DFT results

crystal; symmetry; functional; result
trigonal NiCoSi; P3m1; DFT (PBEsol); "density 7.735 g/cm³; mean distance to the nearest neighbour 2.302 Å; lattice constant a 3.849 Å; lattice constant c 4.876 Å; mean distance from the Si site to its 14 nearest neighbours 2.580 Å"
trigonal TaZrHfN3; P3m1; DFT-LDA; "density 12.40 g/cm³; mean distance to the nearest neighbour 2.207 Å; lattice constant a 3.146 Å; lattice constant c 7.697 Å; mean distance from the Zr site to its 6 nearest neighbours 2.264 Å"
Ba2ZrPbO6; Fm-3m; DFT (PBEsol); "density 7.375 g/cm³; mean distance to the nearest neighbour 2.262 Å; lattice constant a 8.446 Å; mean distance from the Pb site to its 6 nearest neighbours 2.153 Å"
rhombohedral Al4InSb5; R3m; DFT (PBEsol); "density 4.551 g/cm³; mean distance to the nearest neighbour 2.681 Å; lattice constant a 4.411 Å; lattice constant c 54.02 Å; mean distance from the Al site to its 4 nearest neighbours 2.684 Å"